{"compound": "EuCuP2O7", "space_group": "P-1", "method": "HSE", "theoretical smallest direct band-gap energy Eg,dir [eV]": 0.17}
{"compound": "Pb2ZnO2I2", "space_group": "C2/m", "method": "r2SCAN+rVV10", "theoretical smallest direct band-gap energy Eg,dir [eV]": 2.79, "theoretical fundamental gap including spin–orbit effects [eV]": 2.27}
{"compound": "monoclinic Bi₄HgSeS₆", "space_group": "C2/m", "method": "HSE", "theoretical smallest direct band-gap energy Eg,dir [eV]": 1.50, "theoretical fundamental gap including spin–orbit effects [eV]": 0.76, "theoretical SOC-corrected minimum direct gap [eV]": 0.76}
{"compound": "monoclinic dibenzotetrathiafulvalene", "space_group": "Cc", "method": "HSE", "theoretical smallest direct band-gap energy Eg,dir [eV]": 2.83, "theoretical fundamental gap including spin–orbit effects [eV]": 2.83}